crystal, space group, case, functional, remark, result, observed
ScBiO3, P4mm, at 12 GPa, LDA, -, calculated smallest direct gap 1.761 eV, -
Ni8PtCoFe2, Amm2, -1.2% uniaxial strain along [001], GGA-PBEsol, -, longest Pt bond length in the first coordination shell 2.541 Å; mean strain normal to the load axis 0.361 %, -
SnO2, C2, "+2% biaxial strain in the (001) plane, other dimensions held", GGA-PBEsol, -, average electron effective mass 0.55 m₀, unstrained SnO2 (P42/mnm): electron mass = 0.3 m_e (density-of-states)
WTiLi2O6, P4/mmm, -, GGA-PBEsol, doubtful: the gap is so narrow that the bands may be inverted, harmonic average of the effective mass of holes over crystal directions 1.547 m₀, -